First-principles data

ordered Mg0.5Cd0.5Te(1 1 0) (I-42d), 6.9 Å film; LDA; theoretical band-gap energy 1.9 eV